At the r2SCAN meta-GGA level, Au3Ir (Pm-3m) (in the unit cell of IrPd3) shows an e-ph coupling constant of 0.263 and an electron mean free path (EMFP) at 300 K of 11.61 nm.
At the r2SCAN meta-GGA level, YRhPt (Imma) (on the lattice of LaRhPt) shows an e-ph coupling constant of 0.701 and an electron mean free path (EMFP) at 300 K of 2.645 nm.